{"compound": "amorphous SiO2 layer between (110)-oriented molybdenum electrodes with an additional 1.8 oxygen atoms per square nanometre", "system": "Si atom (bonded to 3 O at 1.65 to 1.71 Å and 1 C at 1.84 Å; bonded to the added C; 3.0 Å into the amorphous SiO2 from the electrode's outer plane) at C on O's site (1.4 Å outside the electrode's outer plane) in a stack", "method": "LAK ΔSCF on r²SCAN geometries", "remark": "atoms' shifts narrowly missed their lab check; one small model of the interface; the stack has a lower, rebuilt form; the oxide's binding energies are probably too high", "Si 2p BE (vs. EF, calibrated to one measured line) [eV]": 102.13}